First-principles data

tetragonal In2CuRh [P4/mmm] by r²SCAN -> colour parameter L* 71, a* 1, b* value -2, CIELAB chroma 2